| Crystal | Symmetry | Method | min. optical phonon freq. at Γ (imag. as negative) [cm^-1] |
|---|---|---|---|
| YLaCu | Cmcm | r²SCAN | 54.80 |